DFT results

DFT (PBE) run on W3MoTe8 (Pm) (remark: doubtful: it includes the strain energy of another functional's geometry) finished: enthalpy of formation = -0.09 eV atom⁻¹
DFT (PBE) run on As2 Fe3 Pt3 Sb1 (P6̄2m, #189) finished: enthalpy of formation = 0.06 eV atom⁻¹
BLYP run on K1 Na1 Te1 (Pnma, #62) finished: enthalpy of formation = -1.19 eV atom⁻¹
MACE-MPA-0 (machine-learned potential) run on Cd1 S3 Sn1 (R3̄, #148) finished: enthalpy of formation = -0.41 eV atom⁻¹
SevenNet-l3i5+D3(BJ) (machine-learned potential) run on Ga1 S1 (P6₃mc, #186), two-dimensional structure, 1-layer slab finished: enthalpy of formation = -0.68 eV atom⁻¹
PET-OMAD-S+D3(BJ) (machine-learned potential) run on Sn3SeS5 (R3) finished: enthalpy of formation = -0.55 eV atom⁻¹
SevenNet-0+D3(BJ) (machine-learned potential) run on As4 Nb3 O20 Ta1 (Pm, #6) finished: enthalpy of formation = -1.91 eV atom⁻¹
DFT (PBE) run on B1 Ga3 N1 P3 (Amm2, #38) (remark: doubtful: it includes the strain energy of another functional's geometry) finished: enthalpy of formation = -0.28 eV atom⁻¹
DFT (PBEsol) run on K1 P3 Sn3 (Pnma, #62) (remark: doubtful: it includes the strain energy of another functional's geometry) finished: enthalpy of formation = -0.20 eV atom⁻¹
vdW-DF-cx run on Bi1 Sb1 Se2 Te1 (C2/m, #12), two-dimensional structure, 1-layer slab (remark: doubtful: it includes the strain energy of another functional's geometry) finished: enthalpy of formation = -0.20 eV atom⁻¹
DFT (PBEsol) run on Al1 Ga1 N2 (P3m1, #156) finished: enthalpy of formation = -1.05 eV atom⁻¹
DFT (PBEsol) run on Au3 Pd2 Sb2 Si3 (P2/m, #10) finished: enthalpy of formation = -0.06 eV atom⁻¹
DFT (r2SCAN) run on Ge1 Si1 (C2/c, #15) finished: enthalpy of formation = 0.19 eV atom⁻¹
DFT (PBE) run on Sc4InN5 (Immm) finished: enthalpy of formation = -1.44 eV atom⁻¹
DFT (r2SCAN) run on Rb2Sn2O3 (R-3m) finished: enthalpy of formation = -1.58 eV atom⁻¹
rev-vdW-DF2 run on skippenite (Bi2Se2Te) (R-3m), sheet, 1 layer finished: enthalpy of formation = -0.24 eV atom⁻¹